DFT results

Calculations on the recoil ejection of AlCl from the surface of initially bare Al(111), then modified (added Cl: 7.3 per nm²) (kick along the outward normal to the group fragment of 1 Al and 1 Cl as a whole with ligands that it shared with its neighbours, which has 8 Al-Al and 1 Cl-Al bonds to the surface and whose Al lies 5.72 Å below the highest atom, 0.83 nm² cell at 0 K, one trajectory after a recoil of 3.503 eV) with r2SCAN molecular dynamics yield a kinetic energy of the fragment of 1 Al and 1 Cl along the normal (at 16.35 fs) of 3.05 eV, a kinetic energy of the fragment of 1 Al and 1 Cl along the normal (at 33.79 fs) of 2.46 eV, a kinetic energy of the fragment of 1 Al and 1 Cl along the normal (at 52.54 fs) of 1.97 eV, a kinetic energy of the fragment of 1 Al and 1 Cl along the normal (at 76.33 fs) of 1.43 eV, a kinetic energy of the fragment of 1 Al and 1 Cl along the normal (at 100.95 fs) of 1.00 eV and a kinetic energy of the fragment of 1 Al and 1 Cl along the normal (at 132.11 fs) of 0.65 eV.